[ωB97X-D3(BJ)] the transition state of the gas-phase protolysis Si(OCH3)2(OH)2 + H2O → Si(OCH3)(OH)3 + CH3OH, singlet path: incipient H–O bond distance = 1.13 Å, Mayer bond order (MBO) of the H–O bond being formed = 0.56
[ωB97X-D3(BJ)] reactant complex of the gas-phase protolysis MoO2(acac)2 + HCl → MoO2(acac)Cl + Hacac, singlet; Hacac: acetylacetone (enol), acac: acetylacetonate: hydrogen–oxygen distance for the bond that the reaction forms = 2.84 Å, MBO of the H–O bond that forms in the reaction = 0.00
[ωB97X-D3(BJ)] the gas-phase addition MoO2(acac)2 + H2O → MoO(acac)2(OH)2, acac: acetylacetonate: r(H···O) in the product (cleaved bond) = 1.91 Å
[ωB97X-D3(BJ)] the transition state of the gas-phase protolysis MoO2(acac)2 + CH3OH → MoO2(CH3O)(acac) + Hacac, singlet path; Hacac: acetylacetone (enol), acac: acetylacetonate: incipient H–O bond distance = 1.22 Å, Mayer bond order (MBO) of the H–O bond being formed = 0.52